DFT results

| Formula | Space group | Case | Functional | Remark | Result | observed |
|---|---|---|---|---|---|---|
| ordered CuIn0.5Al0.5Se1.5S0.5 | P1 | - | the study of doping limits (r²SCAN, against HSE06's band edges) | - | n-type doping limit below the CBM 0.39 eV; p-type pinning energy relative to the VBM -0.11 eV; lower of the n-type and p-type doping limits -0.11 eV | - |
| Pb2BrCl3 | C2/m | (40-3) surface | r²SCAN+rVV10 | - | specific surface energy 0.15 J/m2 | - |
| Ca2LuNbO6 | P21/c | - | r2SCAN meta-GGA | - | ΔHf -3.40 eV per atom | - |
| SrCu2GeS4 | P3221 | - | HSE06 hybrid DFT | - | calculated minimum direct energy gap 2.43 eV; calculated fundamental gap including spin–orbit effects 2.36 eV | SrCu2GeS4 (trigonal): band gap 2.8 eV |
| Ta3Ga2 | P4/mbm | - | r2SCAN meta-GGA | - | elongation of the equilibrium crystal shape 1; degree of flatness of the equilibrium particle shape 1.013; Wulff area ratio A_{hkl}/A_total for the dominant form 59 %; Wulff-averaged surface energy 2.50 J/m2; formation energy ΔEf for a 5 nm crystallite -0.044 eV per atom; sphericity of the Wulff shape 0.96 | - |
| V5C2 | C2/c | (11-1) facet | r2SCAN meta-GGA | - | specific surface energy 2.96 J/m2 | - |
| Ti4MoCo | Cmmm | - | r2SCAN meta-GGA | 27% if the elements aren't told apart | Wulff area ratio A_{hkl}/A_total for the dominant form 20 % | - |
| Bi4TeS5 | Cm | (100) surface | r²SCAN+rVV10 | - | specific surface energy 0.15 J/m2 | - |
| RuTa3S8 | Imm2 | - | r2SCAN meta-GGA | - | maximum local moment m_max 0.29 μB; magnetization 0.00 T; absolute DOS spin polarization at EF 0.00 %; energy by which FM order is favored over the best competing order -33 meV per magnetic atom | - |
| InGaBi2 | I-42d | - | r2SCAN meta-GGA | - | ρ 7.11 g/cm³; formation energy with respect to competing phases 5 meV per atom; N(EF) 0.04 per eV per atom | - |
| LaMg9Pd3 | C2/m | interstitial H atom | r2SCAN meta-GGA | in a cell of 13 atoms | binding energy (BE) of one additional H atom 0.37 eV; excess volume of the cell with one added H atom over the pristine cell -0.8 Å3 | - |
| Pb4TiO6 | Cc | - | r2SCAN meta-GGA | - | separation between the self-trapped electron level and the bottom of the conduction band 1.04 eV; electron self-trapping energy 0.24 eV; energy gain from electron self-localization on a metal or metalloid atom 0.24 eV | - |
| Sc3ZrO | P63/mmc | - | r2SCAN meta-GGA | - | mean atomic volume 19.5 Å3/atom | - |
| Ca2Ta2O7 | Fd-3m | - | HSE06 hybrid DFT | - | calculated electronic band gap 3.80 eV | - |
| GdCo2Si2 | I4/mmm | - | r2SCAN meta-GGA | - | modulus of rigidity 106 GPa; E-modulus 257 GPa | - |
| Nb7Rh6 | R-3m | - | r2SCAN meta-GGA | - | net magnetic moment μ 0.00 μ_B/atom | - |
| FeNi5Al2 | P4/mmm | - | r2SCAN meta-GGA | - | ρ 7.46 g/cm³; formation energy with respect to competing phases 35 meV per atom; cohesive energy Ec 4.77 eV per atom; N(EF) 0.44 per eV per atom | - |
| rock-salt GaN | Fm-3m | start: r²SCAN | GW (G₀W₀@r²SCAN) | - | calculated electronic band gap 2.03 eV | GaN (wurtzite, P63mc): band gap 3.42 eV (300 K) |
| Sr2CdP2 | Cmc21 | - | r²SCAN+rVV10 | - | acceptor ionisation energy in the hydrogen-like model 38.7 meV; effective Bohr radius of a hydrogenic acceptor 12.0 angstrom; hydrogenic donor binding energy 13.0 meV; effective Bohr radius of a hydrogenic donor 37.1 angstrom; ε_static (point-charge screening) 14.9 | - |
| MgZn4Se5 | I-4 | - | r²SCAN+rVV10 | - | modulus of rigidity 26 GPa; E-modulus 69 GPa | - |
| In2TeSe4 | I4/m | Sn-for-Te substitution | the study of a defect (r²SCAN+rVV10, against HSE06's band edges) | - | defect formation energy for a midgap Fermi level, minimized over the allowed atomic chemical potentials 0.75 eV | - |
| BaBi2Ta2O9 | Cmc21 | - | r2SCAN meta-GGA | - | ΔHf -2.58 eV per atom | - |
| EuCu2Al3 | P6/mmm | (10-10) facet | RPBE | - | H adsorption energy (RPBE) -0.41 eV; RPBE adsorption energy of NH2 -0.78 eV; E_ads(H) − E_ads(NH2) (RPBE) 0.37 eV | - |
| NiPdAl2 | P4/mmm | - | r2SCAN meta-GGA | - | mean atomic volume 13.0 Å3/atom | - |
| B6P | R-3m | - | r2SCAN meta-GGA | - | ΔHf -0.33 eV per atom | formation enthalpy -129.7 kJ/mol (298 K, from white phosphorus; uncertainty up to 25 kcal/mol; assumed Debye temperature used, vapour equilibrium) |
| In7Sb24AsS48 | Cm | - | r²SCAN+rVV10 | - | mean atomic volume 26.2 Å3/atom | - |
| Y16Zn7SnS32 | P-43m | (100) facet | r2SCAN meta-GGA | - | IP 5.60 eV | - |
| Zn2NCl | Pna21 | - | r²SCAN+rVV10 | - | bulk modulus K 56 GPa | - |
| ordered Mg0.5Zn0.5O | Pna21 | - | HSE06 with spin-orbit coupling where it matters, at 300 K | - | HSE06 electron DOS mass 0.33 m₀ | - |
| Y5SnSe4 | I4/m | - | r²SCAN+rVV10 | - | modulus of rigidity 44 GPa; E-modulus 110 GPa | - |
| WMn2Ni9 | P4/mmm | - | r2SCAN meta-GGA | - | bulk modulus K 208 GPa | - |
| D8m V5Si3 | - | (001) facet | DFT (PBEsol) | - | specific surface energy 2.63 J/m2 | - |